DFT results

Task: estimate the HSE12 result for Ga2InAs2Sb (100) in I-4m2 (film thickness 4.2 Å).
Answer: calculated minimum direct energy gap 1.671 eV